LiBaHoTe3 (space group Cmcm, #63)
functional: r2SCAN+rVV10
mean electron mass: 0.43 electron masses

Ba2OClF (space group P3m1, #156)
functional: r2SCAN+rVV10
mean electron mass: 0.46 electron masses

Cs2Y2PaSe6 (space group C2/m)
functional: r2SCAN+rVV10
mean electron mass: 1.70 electron masses

RbOsO4 (space group I41/a, #88)
functional: r2SCAN
mean electron mass: 5.90 electron masses

PrICl2 (space group P21/m)
functional: r2SCAN+rVV10
mean electron mass: 1.10 electron masses

copper(I) phosphate (Cu3PO4) (space group P-3m1, #164)
functional: r2SCAN
mean electron mass: 0.85 electron masses

CsYBe2Br8 (space group R-3)
functional: r2SCAN+rVV10
mean electron mass: 3.10 electron masses

Sr2HgNpS5 (space group Cmc21)
functional: r2SCAN+rVV10
mean electron mass: 11.00 electron masses

NaTlO2 (space group R-3m, #166)
functional: r2SCAN
mean electron mass: 0.27 electron masses

indium sulfoiodide (InSI) (space group P21/c, #14)
functional: r2SCAN+rVV10
mean electron mass: 0.31 electron masses

Sc2CrF8 (space group C2/m, #12)
functional: r2SCAN+U
mean electron mass: 2.60 electron masses

CsCrNpS4 (space group P-1, #2)
functional: r2SCAN+rVV10
mean electron mass: 1.30 electron masses

CaGeO3 wollastonite (space group P-1)
functional: r2SCAN
mean electron mass: 0.47 electron masses

C8H4F3NO3 (space group Pnma)
functional: r2SCAN+rVV10
mean electron mass: 4.30 electron masses

C12H10ClIN2 (space group P-1, #2)
functional: r2SCAN+rVV10
mean electron mass: 4.30 electron masses

scandium metaphosphate (ScP3O9) (space group Cc, #9)
functional: r2SCAN
mean electron mass: 7.90 electron masses

Pb8O5(PO4)2 (space group C2/m)
functional: r2SCAN+rVV10
mean electron mass: 0.37 electron masses

MnSb4S7 (space group C2/m, #12)
functional: r2SCAN+rVV10
mean electron mass: 0.25 electron masses

Ba2ZnSbP (space group P21/m, #11)
functional: r2SCAN+rVV10
mean electron mass: 0.58 electron masses

MoO2F2 (space group Pmc21)
functional: r2SCAN+rVV10
mean electron mass: 1.30 electron masses

CsPuS2 (space group R-3m, #166)
functional: r2SCAN+rVV10
mean electron mass: 9.60 electron masses

BaAu2SiSeS3 (space group P1, #1)
functional: r2SCAN+rVV10
mean electron mass: 0.32 electron masses

KMoCl6 (space group C2/c)
functional: r2SCAN+U+rVV10
mean electron mass: 2.20 electron masses

Cu4SnP10 (space group R3m)
functional: r2SCAN
mean electron mass: 0.22 electron masses

Na2BiPaO6 (space group R3, #146)
functional: r2SCAN
mean electron mass: 1.20 electron masses

C6H14F4HfN2O2 (space group C2/c, #15)
functional: r2SCAN+rVV10
mean electron mass: 49.00 electron masses

half-Heusler TiCoAs
functional: r2SCAN
mean electron mass: 2.40 electron masses

Sr3P2S8 (space group R-3c)
functional: r2SCAN+rVV10
mean electron mass: 1.30 electron masses

C2H12Br4HgN6 (space group C2/c, #15)
functional: r2SCAN+rVV10
mean electron mass: 1.00 electron masses

Y2O2S (space group P63/mmc)
functional: r2SCAN
mean electron mass: 0.68 electron masses

CaBi2O4 (space group Cm, #8)
functional: r2SCAN
mean electron mass: 3.80 electron masses

zinc selenite (ZnSeO3) (space group Pbca, #61)
functional: r2SCAN
mean electron mass: 1.30 electron masses